compound  space group  system  functional  remark  result
C2Cl6Zn  P21/c  at 2 GPa  HSE12  -  theoretical minimum direct band gap 5.227 eV
WMn2Ge  P4/mmm  -  MACE-MPA-0 (machine-learned potential)  -  lowest q = 0 optical phonon frequency ν_opt (minus sign if imaginary) 88.61 cm-1
W5V3  Cmmm  -  v2-sregTM  -  reflectivity R(λ = 589 nm) 58.42 %; index of refraction at 589 nm 3.520; index of refraction at 193 nm 0.977; optical constant k at λ = 193 nm 3.163
In2MoO6  I-42m  -  r²SCAN  -  shear modulus (VRH average) 49.53 GPa; Hill-averaged Young's modulus 134.1 GPa; stiffness matrix element C11 189.8 GPa; stiffness matrix element C12 145.7 GPa; stiffness matrix element C13 113.5 GPa
Mg3Au2Zn  Cmmm  -  TPSS  doubtful: the k-mesh, or the interpolation on it, may be too coarse  electronic DOS in a window of about ±0.2 eV centered on the Fermi energy 0.267 states/eV per atom
TaAg8  I4/mmm  -1.6% biaxial strain in the (001) plane  PET-OMat-S (machine-learned potential)  -  total energy per atom referenced to zero strain 0.856 meV per atom; avg. in-plane stress (+ = tension) -0.963 GPa
Mn7Co  R-3m  -  PBEsol+DMFT  -  largest long-lived d-shell local moment in the paramagnetic state 1.917 μ_B; highest instantaneous on-site magnetic moment of the d electrons 2.665 μ_B; quasiparticle mass enhancement 3.111
C2H8N2  P21/c  pressure: 2 GPa  HSE06+D3  -  theoretical electronic band gap 6.0 eV
Cd2HgSe2Te  Cm  -  optB88-vdW  doubtful: it includes the strain energy of another functional's geometry  ΔE_f -0.4 eV/atom
CuAl2O4  Fd-3m  -0.5% uniaxial strain along [111]  PBEsol+DMFT  -  theoretical electronic band gap 4.8 eV
LiZrPdAl  P-43m  -  mBEEF  -  ΔE_f -0.6 eV/atom
TlZnSbBr6  P312  -  GGA-PBEsol  -  volume per atom 33 A^3/atom
Zn2SeTe  Pmmn  -  GGA-PBEsol  -  electronic DOS in a window of about ±0.2 eV centered on the Fermi energy 0.325 states/eV per atom
H8TiP2F6  P-3m1  -  SG4  doubtful  electron band mass 5.53 m_0
Ti2Cu3Al  Cmmm  -  GGA-PBEsol  -  bulk elastic modulus 142 GPa
Be5Fe  F-43m  +3% uniaxial strain along [001]  HSE  -  theoretical electronic band gap 0.0 eV